First-principles data

According to rev-vdW-DF2, MnB4 (space group No. 14) has a m_spin(Mn) of 0.00 μB.